{"compound": "(001)Si/SiO₂ structure", "system": "Si atom (bonded to 3 O at 1.62 to 1.65 Å and 1 C at 1.83 Å; bonded to the added C; 3.2 Å into the amorphous SiO2 from the interface) at a Si dangling bond (backed by three O) with added CH3 (charge 0; 2.8 Å into the amorphous SiO2 from the interface) in a stack", "method": "HSE06 ΔSCF", "remark": "atoms' shifts narrowly missed their lab check; one small model of the interface; the frozen core made Si's shifts 12% too large in test molecules", "core-level Si 2p binding-energy shift (relative to the same atom without the defect) [eV]": -0.30}
{"compound": "SiO2 on 4H-SiC(11-20)", "system": "Si atom (bonded to 3 O at 1.61 to 1.72 Å and 1 C at 1.79 Å; 3.0 Å from the defect's centre; 0.4 Å into the amorphous SiO2 from the interface) at Si on C's site (charge +2; 2.6 Å into the 4H-SiC from the interface) in a stack", "method": "PBEsol ΔSCF on HSE06 geometries", "remark": "atoms' shifts narrowly missed their lab check; one small model of the interface; includes a wider rearrangement of the stack; atoms move off their sites; the frozen core made Si's shifts 12% too large in test molecules; includes this model's interface dipole; not converged with the cell's size", "core-level Si 2p binding-energy shift (relative to the mean line inside the 4H-SiC without the defect) [eV]": 3.08, "initial-state part of the Si 2p shift (relative to the mean line inside the 4H-SiC without the defect) [eV]": 2.56}